At the scalar-relativistic MP2 level, an isolated pair of neutral O and Pt atoms (lowest electronic state found, relative to the separate atoms) (remark: not checked against measurements; lacks spin-orbit coupling, which matters here) shows a pair interaction energy at an interatomic distance of 1.4 Å of -0.483 eV and a pair interaction energy at an interatomic distance of 1.5 Å of -3.123 eV.

At the r2SCAN-D4//ωB97X-D3(BJ) level, the gas-phase reaction e + SnF2Cl2 → SnFCl2 + F⁺ + 2e (remark: not checked against measurements) shows a thermochemical threshold E_th(0 K) of 22.04 eV.

According to r2SCAN+rVV10, RuCp2 adsorbed on TiN(111), with a full layer of O in the places of the next N, and H on one O in three (coverage 1.08 per nm², intact) (remark: an idealized termination) has a closest-contact distance between adsorbate Ru and surface H atoms not bonded to each other of 2.69 Å and a largest Δr(Ru–C) upon adsorption of 0.015 Å.

At the HISS level, Ir on Si's site in beta-Si3N4 (P63/m) (net spin 0 μB at charge -3 and 1 μB at charge -4) (remark: a lower electronic state was found; an unsure charge correction; such values missed their lab check) shows a structural relaxation energy of the q = -3 state from the atomic positions of the q = -4 state of 1.39 eV, an electron–phonon coupling strength (Huang–Rhys factor) in charge state -3, from the geometry of charge state -4 of 45, an effective phonon energy at charge -3, -3/-4 configuration coordinate of 27 meV, a structural relaxation energy of the q = -4 state from the atomic positions of the q = -3 state of 1.14 eV, an electron–phonon coupling strength (Huang–Rhys factor) in charge state -4, from the geometry of charge state -3 of 38 and an effective phonon energy at charge -4, -3/-4 configuration coordinate of 25 meV.

According to transition-state theory on ωB97M-V//r2SCAN+rVV10, the reaction O-H* + SiH2Cl2 → O-SiH2Cl* + HCl on amorphous Al2O3 with 7.2 OH/nm² (1.11 nm² cell, gas at 10 Pa) (remark: r2SCAN+rVV10 missed its lab check on sticking probabilities; one patch of a glass that a learned potential made; other bonds change too; the saddle covers only part of the step; the slab has a lower form) has a log10 of the rate constant of the reverse reaction in s⁻¹ at 250 °C of 8.4 and a log10 of the reaction probability at 250 °C of 0.0.

At the HSE06 on r2SCAN+rVV10 geometries level, monoclinic (P21/c) Hf0.5Zr0.5O2 with Cr on 6.25% of the cation sites and compensating vacancies on 1.56% of the O sites (stress-free, one quasi-random Hf15Zr15Cr2O63 cell) (remark: not checked against measurements) shows a calculated VBM–CBM gap (counting any defect levels) of 4.06 eV.

According to ωB97M-V/SMD//B3LYP-D4, the aqueous cleavage of the Si-C bond of Si(OH)3-CH2SiH3 (a cluster model of SiC or SiCO) by F⁻ with NH4⁺ (3 further explicit waters, etchant at 1 mol/L, its parts already together, associative path) (remark: this method missed its lab check; the change with temperature is unreliable) has a maximum Gibbs energy rise from the reactants or any minimum to a later transition state at 80 °C of 147.9 kJ mol⁻¹ and a per-bond log10 TST rate (rate in s⁻¹) for 1 M preassociated etchant at T = 80 °C of -9.0.

According to r2SCAN, cleavage fracture on (11-20) planes in LiNbO3 (No. 161) (LiNbO3-type structure, a corrugated cut whose sides interlock by 0.73 Å, with O outermost on both sides) (remark: not checked against measurements; a lower structure may be missing) has a work of cleavage into two relaxed (1×1) surfaces of 2.38 J/m².

At the RPBE level, Ti(0001)-supported Sn6 cluster (unreacted with the surface) (remark: the same calculation in r2SCAN+rVV10 missed its lab check; the slab's magnetism may be an artefact) shows an energy of the heaped or upright form less the flat-lying form of 0.58 eV.

According to HSE06-D3//r2SCAN+rVV10, pyridine adsorbed on bare amorphous InGaZnO4 (coverage 0.86 per nm², intact) (remark: not checked against measurements; one small patch, and a learned potential made the glass) has an E_ad (negative values indicate attraction to the surface) of -1.93 eV.

According to HSE06, PbSr (No. 63) (r2SCAN structure, axes c < a < b) has a resistivity–mean free path product for transport along a, constant-λ approximation of 35.5 ×10⁻¹⁶ Ω m², a b-axis ρ₀λ figure of merit in the constant-mean-free-path approximation of 63.0 ×10⁻¹⁶ Ω m², a resistivity–mean free path product for transport along c, constant-λ approximation of 28.5 ×10⁻¹⁶ Ω m² and a constant-mean-free-path ρλ (harmonic mean over the three principal axes) of 37.9 ×10⁻¹⁶ Ω m².

According to harmonic transition-state theory on RPBE//rev-vdW-DF2, the loss of one N atom from adsorbed CH2N to the Ru(10-11) surface, leaving CH2* and N* has a log10 of the forward rate constant in s⁻¹ at 200 °C of 0.9, a log10 of the forward rate constant in s⁻¹ at 300 °C of 3.1, a log10 of the forward rate constant in s⁻¹ at 400 °C of 4.6 and a log₁₀(k_−1/s⁻¹), reverse step, per site with θ = 1 for each reacting adsorbate, T = 300 °C of -1.9.

At the HSE06 on r2SCAN geometries level, an O atom (bonded to 1 In, 1 Ga and 1 Zn; 3.53 Å from the defect) at an O vacancy (charge 0; the missing O was bonded to 2 In and 2 Zn; nearest metals Zn at 1.7 Å, In at 1.8 Å, In at 2.5 Å, Zn at 2.6 Å and Zn at 3.5 Å) in In-Ga-Zn oxide (amorphous, 1:1:2 metal atomic ratio) (remark: such values missed their lab check; a learned potential made the glass) shows a ¹⁷O quadrupole coupling constant (C_Q) of 5.27 MHz.

According to transition-state theory on HSE06-D3(BJ)//r2SCAN+rVV10, the reaction [C4H9O3P]H* + HfCl4 → [C4H9O3P]HfCl3* + HCl at a full inhibitor layer of butylphosphonic acid (bound by BuPO3H2 + H* → PC4H10O3* + H2; 5.1 per nm²), less one molecule per cell, on Si(100)-(2×1), with one H on each dimer atom (1.18 nm² cell, gas at 10 Pa) (remark: not checked against measurements; from a constrained structure, not a true saddle; the products lie above the transition state; with estimated vibrations) has a log10 of the net rate per site in s⁻¹ at 150 °C, ignoring competing reactions of -2.3, a log10 of the net rate per site in s⁻¹ at 250 °C, ignoring competing reactions of -1.9 and a log10 of the net rate per site in s⁻¹ at 350 °C, ignoring competing reactions of -1.7.

According to r2SCAN, interstitial molecular N2 in amorphous indium gallium oxide (In:Ga = 1:2) (charge 0, as an N2 molecule, with N bonded to no metal, and N bonded to no metal) (remark: a learned potential made the glass) has a length of the N-N bond of 1.095 Å, a largest harmonic vibrational wavenumber with only the defect atoms free to move of 2375 cm^-1 and an average Bader effective charge of the N in question of -0.05 e.

At the ωB97M-V//ωB97X-D3(BJ) level, the gas-phase dissociation ZrCp2Cl⁻ → ZrCp2⁻ + Cl (remark: not checked against measurements; a ground state's spin is unsure) shows a D(0 K) of 5.49 eV.

At the r2SCAN level, Rh at an Zr site in a-ZrB2 (mean over sites) (remark: a learned potential made the glass) shows an atoms-in-molecules (AIM) charge on Rh of -0.38 e, a QTAIM atomic volume of Rh of 17.4 Å³, a local moment on the Rh atom of 0.0 Bohr magnetons and a separation of the rhodium atom from its closest neighbor of 2.19 Å.

At the ωB97M-V//ωB97X-D3(BJ) level, the gas-phase dissociation Sn(CH2Ph)Cl3⁺ → Sn(CH2Ph)Cl2⁺ + Cl (remark: not checked against measurements) shows a D(0 K) of 2.59 eV.

According to LC-ωPBE-D3(BJ)/SMD//B3LYP-D4, OH⁻-mediated Si–N bond breaking in the Si(NHSiH3)3-NH2 cluster model of silicon nitride in water (3 further explicit waters, etchant at 1 mol/L, associative path) (remark: this method missed its lab check; ωB97M-V's Si-N barriers are far below those from measured etch rates) has a maximum Gibbs energy rise from the reactants or any minimum to a later transition state at 25 °C of 60.0 kJ mol⁻¹ and a log10(k_Eyring/s⁻¹) per bond at 25 °C with 1 mol/L etchant of 2.3.

According to HSE06 on r2SCAN+rVV10 geometries, a free-standing (001) film of 6 cation layers cut from tetragonal (P42/nmc) HfO2 (indexed on a 3.6 × 3.6 × 5.2 Å cell, with 2 × (O added as a peroxide) on each face per 25 Å² cell) (remark: not checked against measurements; it may have no barrier to the lower form; only metastable; the k-mesh can miss a band edge) has an electron affinity χ referenced to the bulk CBM on the side with the higher vacuum level of 4.00 eV and an E_vac − E_CBM(bulk) at the face with the lower vacuum level of 2.36 eV.

According to r2SCAN, Si on Hf's site next to Si on Hf's site in HfZrO4 (Pc) (polar orthorhombic phase, Hf and Zr in alternate (001) planes, charge 0) has a net atomic charge from Bader analysis for one O atom 3.2 Å from the center of the defect of -1.46 e, a net atomic charge from Bader analysis for one O atom 3.5 Å from the center of the defect of -1.30 e, a net atomic charge from Bader analysis for one O atom 3.6 Å from the center of the defect of -1.50 e, a Bader charge on a single O atom at 3.7 Å from the defect centre, the lower of 2 distinct values there of -1.41 e, a partial charge q from Bader analysis of one O atom 3.7 Å away from the defect center, the higher in signed value of 2 types there of -1.24 e and a net atomic charge from Bader analysis for one Hf atom 4.3 Å from the center of the defect of 2.64 e.

According to r2SCAN, substitutional N at the O site in a-InGaZnO with In:Ga:Zn = 3:1:1 (at an O site originally bonded to In at 2.12 Å, In at 2.24 Å, In at 2.34 Å, In at 2.37 Å) (remark: a learned potential made the glass; not checked against measurements, and a related check on crystals missed; one site in one model) has a reaction energy for filling the oxygen vacancy with ½N2 (charge state 0 → -1, Fermi level at the CBM, negative if favorable) of 0.85 eV and a reaction energy for filling the oxygen vacancy with ½N2 (charge state +2 → -1, Fermi level at the CBM, negative if favorable) of 2.10 eV.

At the ωB97M-V/SMD//B3LYP-D4 level, Si-N bond scission by aqueous NH3 in Si(OH)3-N(SiH3)2 (a model cluster for Si3N4) (3 further explicit waters, etchant at 1 mol/L, associative path) (remark: this method missed its lab check) shows an E_el(reactant complex) − E_el(separated reactants) of -50.7 kJ mol⁻¹, a ΔE‡_el (separated reactants → TS1, Si-N bond formation) of 42.2 kJ mol⁻¹, an electronic energy ΔE of the addition intermediate referenced to the free reactants of 14.3 kJ mol⁻¹, an electronic energy of the second saddle point (Si-N breaking) relative to the separated-reactant asymptote of 18.0 kJ mol⁻¹ and a ΔE_elec of the product complex vs. separated reactants of -55.2 kJ mol⁻¹.

At the ωB97M-V//ωB97X-D3(BJ) level, the gas-phase dissociation TaPhF4⁺ → TaPhF3 + F⁺ (remark: not checked against measurements) shows a D(0 K) of 14.29 eV.